At the r2SCAN level, Sr₂Rh₇P₆ [P4̄2₁m] shows an average net Bader charge per Sr atom of 1.45 e, an average net Bader charge per Rh atom of -0.24 e and an average net Bader charge per P atom of -0.21 e.
According to r²SCAN+rVV10, C₈H₈CuN₁₄O₄ [P2₁/c] has an average net Bader charge per Cu atom of 1.21 e, an average net Bader charge per C atom of 1.25 e, an average net Bader charge per O atom of -1.24 e, an average net Bader charge per N atom of -0.66 e and an average net Bader charge per H atom of 0.39 e.
At the r²SCAN+rVV10 level, N2S3O2 [C2/c] shows an average net Bader charge per N atom of -1.51 e, an average net Bader charge per S atom of 1.85 e and an average net Bader charge per O atom of -1.27 e.
At the r2SCAN level, Ti₄CuZn₃ [P4/mmm] shows an average net Bader charge per Ti atom of 1.04 e, an average net Bader charge per Cu atom of -1.17 e and an average net Bader charge per Zn atom of -0.99 e.